At the HSE06 level, the (Ga_{As} + Ga_{As}) complex in zinc-blende GaAs (F-43m, no. 216) (charge -1, spin 1/2, about C1 symmetry) (remark: sensitive to the k-mesh) shows an integrated spin density summed over all As sites of 0.40 electrons and an integrated spin density summed over all Ga sites of 0.60 electrons.